DFT results

unmodified aluminum (111), ordered monolayer of the phosphonic acid C8H19O3P (R-PO(OH)2 → RPO3* + H2, R = octyl), coverage 4.84 molecules nm⁻², 1 per surface cell | rev-vdW-DF2 (remark: not checked against measurements; a thicker slab binds a little more weakly; the molecules pull a cation off the surface, and may etch it) | reaction energy per molecule (from the uncoated surface and the gas, negative if favourable) -4.47 eV | reaction energy per area (from the uncoated surface and the gas, negative if favourable) -21.6 eV/nm²
unmodified rhodium (111), ordered monolayer of the alcohol C12H26O (R-OH → RO* + ½ H2, R = dodecyl), coverage 4.6 molecules nm⁻², 2 per surface cell | BEEF-vdW on rev-vdW-DF2 geometries (remark: not checked against measurements) | reaction energy per molecule (from the uncoated surface and the gas, negative if favourable) -0.64 eV | work function of the uncoated surface 5.36 eV
hydroxylated rutile SnO2(110), with 4.7 terminal OH and 4.7 bridging OH per nm², ordered monolayer of the aminosilane C22H49NSi (O-H* + R-SiMe2(NMe2) → O-SiMe2R* + HNMe2, R = octadecyl), coverage 3.11 molecules nm⁻², 2 per surface cell | r2SCAN+rVV10 on rev-vdW-DF2 geometries (remark: not checked against measurements; sensitive to the slab's thickness) | reaction energy per molecule (from the uncoated surface and the gas, negative if favourable) -1.73 eV
unmodified gold (111), ordered monolayer of the phosphonic acid C18H39O3P (R-PO(OH)2 → RPO3* + H2, R = octadecyl), coverage 3.43 molecules nm⁻², 1 per surface cell | optB88-vdW on rev-vdW-DF2 geometries (remark: not checked against measurements; without the herringbone reconstruction) | reaction energy per molecule (from the uncoated surface and the gas, negative if favourable) -0.81 eV
unfunctionalized NiAl(110), ordered monolayer of the carboxylic acid C12H22O2 (R-COOH → RCOO* + ½ H2, R = undec-10-enyl), coverage 3.46 molecules nm⁻², 2 per surface cell | r2SCAN+rVV10 on rev-vdW-DF2 geometries (remark: not checked against measurements) | reaction energy per molecule (from the uncoated surface and the gas, negative if favourable) -2.28 eV | work function of the uncoated surface 4.86 eV
bare rutile TiO2(110), ordered monolayer of the carboxylic acid C13H10O2 (R-COOH → RCOO* + H*, R = biphenyl-4-yl, H* on a surface anion), 3.49 molecules per nm², 2 per cell | BEEF-vdW on rev-vdW-DF2 geometries (remark: not checked against measurements; sensitive to the slab's thickness) | reaction energy per molecule (from the uncoated surface and the gas, negative if favourable) -1.61 eV
unfunctionalized MgO(100), ordered monolayer of the sulfonic acid C4H10O3S (R-SO3H → RSO3* + H*, R = butyl, H* on a surface anion), coverage 3.79 molecules nm⁻², 1 per surface cell | r2SCAN+rVV10 on rev-vdW-DF2 geometries (remark: not checked against measurements) | reaction energy per molecule (from the uncoated surface and the gas, negative if favourable) -2.22 eV
bare m-HfO2(001) surface, ordered monolayer of the carboxylic acid C12H24O3 (R-COOH → RCOO* + H*, R = 11-hydroxyundecyl, H* on a surface anion), coverage 3.79 molecules nm⁻², 1 per surface cell | optB88-vdW on rev-vdW-DF2 geometries (remark: not checked against measurements; the surface may rebuild to a lower form; includes a rearrangement of the surface) | reaction energy per molecule (from the uncoated surface and the gas, negative if favourable) -3.82 eV
unmodified iridium (111), ordered monolayer of the carboxylic acid C3H6O2 (R-COOH → RCOO* + ½ H2, R = ethyl), coverage 4.49 molecules nm⁻², 2 per surface cell | rev-vdW-DF2 (remark: not checked against measurements; a thicker slab probably binds a little more strongly) | reaction energy per molecule (from the uncoated surface and the gas, negative if favourable) -0.99 eV | reaction energy per area (from the uncoated surface and the gas, negative if favourable) -4.4 eV/nm²
clean wz-ZnO(10-10) surface, ordered monolayer of the carboxylic acid C7HF5O2 (R-COOH → RCOO* + H*, R = pentafluorophenyl, H* on a surface anion), coverage 3.98 molecules nm⁻², 2 per surface cell | BEEF-vdW on rev-vdW-DF2 geometries (remark: not checked against measurements) | reaction energy per molecule (from the uncoated surface and the gas, negative if favourable) -2.41 eV
bare CoSi2(111), ending in a Si-Co-Si trilayer, ordered monolayer of the thiol C8H18S (R-SH → RS* + ½ H2, R = octyl), 5.47 molecules per nm², 2 per cell | r2SCAN+rVV10 on rev-vdW-DF2 geometries (remark: not checked against measurements) | reaction energy per molecule (from the uncoated surface and the gas, negative if favourable) -1.46 eV | work function of the uncoated surface 5.34 eV
bare m-ZrO2(-111) surface, ordered monolayer of the carboxylic acid C12H24O2 (R-COOH → RCOO* + H*, R = undecyl, H* on a surface anion), coverage 4.51 molecules nm⁻², 2 per surface cell | optB88-vdW on rev-vdW-DF2 geometries (remark: not checked against measurements) | reaction energy per molecule (from the uncoated surface and the gas, negative if favourable) -3.23 eV
bare hexagonal La2O3(0001), ordered monolayer of the carboxylic acid C19H38O2 (R-COOH → RCOO* + H*, R = octadecyl, H* on a surface anion), coverage 3.74 molecules nm⁻², 2 per surface cell | r2SCAN+rVV10 on rev-vdW-DF2 geometries (remark: not checked against measurements; includes a rearrangement of the surface) | reaction energy per molecule (from the uncoated surface and the gas, negative if favourable) -3.68 eV
pristine (1-102) face of the α polymorph of Al2O3, ordered monolayer of the alcohol C10H5F17O (R-OH → RO* + H*, R = 1H,1H,2H,2H-perfluorodecyl, H* on a surface anion), coverage 2.74 molecules nm⁻², 2 per surface cell | optB88-vdW on rev-vdW-DF2 geometries (remark: not checked against measurements) | reaction energy per molecule (from the uncoated surface and the gas, negative if favourable) -2.96 eV
unmodified nickel (111), ordered monolayer of the alkyne C12H5F17 (R-C≡CH → RCC* + ½ H2, R = 1H,1H,2H,2H-perfluorodecyl), coverage 3.21 molecules nm⁻², 1 per surface cell | rev-vdW-DF2 (remark: not checked against measurements) | reaction energy per molecule (from the uncoated surface and the gas, negative if favourable) -2.61 eV | reaction energy per area (from the uncoated surface and the gas, negative if favourable) -8.4 eV/nm² | work function of the uncoated surface 5.38 eV
unfunctionalized RuAl(110), ordered monolayer of the alcohol C12H26O (R-OH → RO* + ½ H2, R = dodecyl), coverage 5.32 molecules nm⁻², 2 per surface cell | BEEF-vdW on rev-vdW-DF2 geometries (remark: not checked against measurements; r2SCAN+rVV10's magnetism here may be an artefact) | reaction energy per molecule (from the uncoated surface and the gas, negative if favourable) -1.33 eV | work function of the uncoated surface 4.91 eV
unfunctionalized TiC(100), ordered monolayer of the amine C8H19N (R-NH2 → RNH2*, R = octyl), coverage 4.29 molecules nm⁻², 2 per surface cell | optB88-vdW on rev-vdW-DF2 geometries (remark: not checked against measurements) | reaction energy per molecule (from the uncoated surface and the gas, negative if favourable) -1.73 eV
rutile GeO2, clean (110) surface, ordered monolayer of the alcohol C4H10O (R-OH → RO* + H*, R = butyl, H* on a surface anion), coverage 4.2 molecules nm⁻², 3 per surface cell | r2SCAN+rVV10 on rev-vdW-DF2 geometries (remark: not checked against measurements; sensitive to the slab's thickness; protons moved, so the layer isn't quite the equation's product) | reaction energy per molecule (from the uncoated surface and the gas, negative if favourable) -1.80 eV
unmodified tantalum (110), ordered monolayer of the alcohol C18H38O (R-OH → RO* + ½ H2, R = octadecyl), coverage 5.21 molecules nm⁻², 2 per surface cell | rev-vdW-DF2 (remark: not checked against measurements) | reaction energy per molecule (from the uncoated surface and the gas, negative if favourable) -3.57 eV | reaction energy per area (from the uncoated surface and the gas, negative if favourable) -18.6 eV/nm² | work function of the uncoated surface 5.07 eV
unmodified silver (111), ordered monolayer of the amine C4H11N (R-NH2 → RNH2*, R = butyl), coverage 3.97 molecules nm⁻², 2 per surface cell | BEEF-vdW on rev-vdW-DF2 geometries (remark: not checked against measurements; not every molecule is bonded to the surface) | reaction energy per molecule (from the uncoated surface and the gas, negative if favourable) -0.53 eV
unfunctionalized AlN(10-10), ordered monolayer of the thiol C11H22S (R-SH → RS* + H*, R = undec-10-enyl, H* on a surface anion), coverage 2.59 molecules nm⁻², 2 per surface cell | BEEF-vdW on rev-vdW-DF2 geometries (remark: not checked against measurements) | reaction energy per molecule (from the uncoated surface and the gas, negative if favourable) -3.47 eV
unmodified ruthenium (10-10), ordered monolayer of the phosphonic acid C4H11O3P (R-PO(OH)2 → RPO3H* + ½ H2, R = butyl), coverage 3.49 molecules nm⁻², 2 per surface cell | optB88-vdW on rev-vdW-DF2 geometries (remark: not checked against measurements) | reaction energy per molecule (from the uncoated surface and the gas, negative if favourable) -2.81 eV
unfunctionalized TiN(100), ordered monolayer of the carboxylic acid C8H8O2 (R-COOH → RCOO* + ½ H2, R = benzyl), coverage 3.2 molecules nm⁻², 2 per surface cell | r2SCAN+rVV10 on rev-vdW-DF2 geometries (remark: not checked against measurements) | reaction energy per molecule (from the uncoated surface and the gas, negative if favourable) -2.98 eV | work function of the uncoated surface 2.79 eV
bare tetragonal SrTiO3(001), TiO2-ended, ordered monolayer of the thiol C6H6S (R-SH → RS* + H*, R = phenyl, H* on a surface anion), 3.3 molecules per nm², 1 per cell | rev-vdW-DF2 (remark: not checked against measurements) | reaction energy per molecule (from the uncoated surface and the gas, negative if favourable) -1.43 eV | reaction energy per area (from the uncoated surface and the gas, negative if favourable) -4.7 eV/nm²
unmodified copper (100), ordered monolayer of the thiol C7H8S (R-SH → RS* + ½ H2, R = benzyl), coverage 5.26 molecules nm⁻², 2 per surface cell | BEEF-vdW on rev-vdW-DF2 geometries (remark: not checked against measurements; without the metal adatoms that real thiolates bind) | reaction energy per molecule (from the uncoated surface and the gas, negative if favourable) -1.03 eV
unmodified palladium (111), ordered monolayer of the carboxylic acid C9H18O2 (R-COOH → RCOO* + ½ H2, R = octyl), coverage 4.36 molecules nm⁻², 2 per surface cell | BEEF-vdW on rev-vdW-DF2 geometries (remark: not checked against measurements; r2SCAN+rVV10's magnetism here may be an artefact) | reaction energy per molecule (from the uncoated surface and the gas, negative if favourable) -0.46 eV | work function of the uncoated surface 5.47 eV
unmodified platinum (111), ordered monolayer of the amine C10H6F17N (R-NH2 → RNH2*, R = 1H,1H,2H,2H-perfluorodecyl), coverage 3 molecules nm⁻², 1 per surface cell | BEEF-vdW on rev-vdW-DF2 geometries (remark: not checked against measurements) | reaction energy per molecule (from the uncoated surface and the gas, negative if favourable) -1.45 eV | work function of the uncoated surface 5.92 eV
H-terminated Si(111) (one H per surface Si atom), ordered monolayer of the alkene C13H27N (Si-H* + R-CH=CH2 → Si-CH2CH2R*, R = 11-aminoundecyl), coverage 3.91 molecules nm⁻², 2 per surface cell | optB88-vdW on rev-vdW-DF2 geometries (remark: not checked against measurements) | reaction energy per molecule (from the uncoated surface and the gas, negative if favourable) -2.83 eV
unmodified cobalt (0001), ordered monolayer of the alkyne C8H6 (R-C≡CH → RCC* + ½ H2, R = phenyl), coverage 4.76 molecules nm⁻², 2 per surface cell | BEEF-vdW on rev-vdW-DF2 geometries (remark: not checked against measurements) | reaction energy per molecule (from the uncoated surface and the gas, negative if favourable) -1.51 eV | work function of the uncoated surface 5.14 eV
bare ZrN(100), ordered monolayer of the thiol C12H26S (R-SH → RS* + ½ H2, R = dodecyl), 3.18 molecules per nm², 1 per cell | BEEF-vdW on rev-vdW-DF2 geometries (remark: not checked against measurements) | reaction energy per molecule (from the uncoated surface and the gas, negative if favourable) -2.34 eV | work function of the uncoated surface 2.71 eV
unfunctionalized GaN(10-10), ordered monolayer of the alcohol C4H10O (R-OH → RO* + H*, R = butyl, H* on a surface anion), coverage 2.43 molecules nm⁻², 2 per surface cell | optB88-vdW on rev-vdW-DF2 geometries (remark: not checked against measurements) | reaction energy per molecule (from the uncoated surface and the gas, negative if favourable) -2.87 eV